Computed values

Cu$_{2}$Ge in Pnma by DFT-r2SCAN -> nearest neighbours (Cu–Ge) 2.47 Å
Cs$_{2}$KCrBr$_{6}$ in Fm-3m by r²SCAN+U+rVV10 -> nearest neighbours (Cr–Br) 2.51 Å, nearest neighbours (K–Br) 3.05 Å, nearest neighbours (Cs–Br) 3.95 Å
Fr$_{2}$SnBrCl$_{5}$ in I4mm by r²SCAN+rVV10 -> nearest neighbours (Sn–Cl) 2.45 Å, nearest neighbours (Sn–Br) 2.61 Å, nearest neighbours (Fr–Cl) 3.71 Å
Tl$_{2}$Mo$_{2}$O$_{7}$ in P-1 by DFT-r2SCAN -> nearest neighbours (Mo–O) 1.73 Å, nearest neighbours (Tl–O) 2.65 Å
Na3Sm2YS6 in C2/m by DFT-r2SCAN -> nearest neighbours (Y–S) 2.76 Å, nearest neighbours (Sm–S) 2.80 Å, nearest neighbours (Na–S) 2.92 Å
Mg6CoVO8 in P4/mmm by r²SCAN+U -> nearest neighbours (Co–O) 2.09 Å, nearest neighbours (Mg–O) 2.10 Å, nearest neighbours (V–O) 2.12 Å
Sr$_{2}$PdAg$_{3}$In$_{4}$ in P-4m2 by DFT-r2SCAN -> nearest neighbours (Ag–In) 2.70 Å, nearest neighbours (Pd–In) 2.70 Å, nearest neighbours (Sr–Ag) 3.57 Å
In$_{8}$GaSn$_{2}$ in Immm by DFT-r2SCAN -> nearest neighbours (In–Ga) 3.12 Å, nearest neighbours (In–Sn) 3.13 Å
Cs2Pa3PuO12 in R-3m by DFT-r2SCAN -> nearest neighbours (Pu–O) 2.00 Å, nearest neighbours (Pa–O) 2.14 Å, nearest neighbours (Cs–O) 3.41 Å
Co$_{21}$Ge$_{2}$B$_{6}$ in Fm-3m by DFT-r2SCAN -> nearest neighbours (Co–B) 2.05 Å, nearest neighbours (Co–Ge) 2.34 Å, nearest neighbours (Co–Co) 2.36 Å
NOF in P212121 by r²SCAN+rVV10 -> nearest neighbours (N–O) 1.11 Å, nearest neighbours (N–F) 1.69 Å
FeTeBr$_{7}$ in P1 by r²SCAN+U+rVV10 -> nearest neighbours (Fe–Br) 2.30 Å, nearest neighbours (Te–Br) 2.50 Å
In2NpSbO8 in Cmmm by DFT-r2SCAN -> nearest neighbours (Sb–O) 1.96 Å, nearest neighbours (Np–O) 2.04 Å, nearest neighbours (In–O) 2.13 Å
CoAlPaO$_{6}$ in P312 by r²SCAN+U -> nearest neighbours (Co–O) 1.87 Å, nearest neighbours (Al–O) 1.89 Å, nearest neighbours (Pa–O) 2.19 Å
ZnCrSnS$_{4}$ in Imma by DFT-r2SCAN -> nearest neighbours (Zn–S) 2.36 Å, nearest neighbours (Cr–S) 2.41 Å, nearest neighbours (Sn–S) 2.62 Å
Ti$_{3}$MnCu$_{2}$Al$_{3}$ in P-62m by DFT-r2SCAN -> nearest neighbours (Ti–Mn) 2.41 Å, nearest neighbours (Ti–Cu) 2.65 Å, nearest neighbours (Cu–Al) 2.67 Å